Crystal  Symmetry  Theory  Remark  Energy of mixing from Sc3BIn and Sc3BSn in the Pm-3m structure [meV/atom]
Sc9B3In2Sn  P-3m1, #164  TPSS  doubtful: it includes the strain energy of another functional's geometry  -3.512